First-principles data

r²SCAN+D4 gives H<sub>5</sub>IO<sub>3</sub> in C2, #5 a net magnetization of 0.0 μB/atom.